| crystal | symmetry | theory | result |
|---|---|---|---|
| Y₂Co₂Cu | #15 | DFT-r2SCAN | shortest Co–Co distance 2.41 angstrom; distance between the nearest cobalt and copper atoms 2.50 angstrom; distance between the nearest yttrium and cobalt atoms 2.79 angstrom |
| TiV₂Mo₃B₄ | #38 | DFT-r2SCAN | shortest B–B distance 1.83 angstrom; distance between the nearest molybdenum and boron atoms 2.34 angstrom; distance between the nearest titanium and boron atoms 2.34 angstrom; distance between the nearest vanadium and boron atoms 2.36 angstrom |
| LiPb₂GaBr₆ | #146 | r²SCAN+rVV10 | distance between the nearest lithium and bromine atoms 2.71 angstrom; distance between the nearest gallium and bromine atoms 2.95 angstrom; distance between the nearest lead and bromine atoms 3.01 angstrom |
| Co₄As₃P | #6 | DFT-r2SCAN | distance between the nearest cobalt and phosphorus atoms 2.18 angstrom; distance between the nearest cobalt and arsenic atoms 2.28 angstrom |
| Sr₂SnGeTe₅ | #36 | r²SCAN+rVV10 | distance between the nearest germanium and tellurium atoms 2.59 angstrom; distance between the nearest tin and tellurium atoms 2.93 angstrom; distance between the nearest strontium and tellurium atoms 3.30 angstrom |
| Ag₂PbInCl₈ | #10 | r²SCAN+rVV10 | distance between the nearest indium and chlorine atoms 2.51 angstrom; distance between the nearest silver and chlorine atoms 2.57 angstrom; distance between the nearest lead and chlorine atoms 2.80 angstrom |
| NaPuH₂Br₈ | #2 | r²SCAN+rVV10 | distance between the nearest hydrogen and bromine atoms 1.44 angstrom; distance between the nearest plutonium and bromine atoms 2.67 angstrom; distance between the nearest sodium and bromine atoms 2.89 angstrom |
| antiperovskite Sr₃PbO | - | r²SCAN+rVV10 | distance between the nearest strontium and oxygen atoms 2.57 angstrom; distance between the nearest strontium and lead atoms 3.63 angstrom |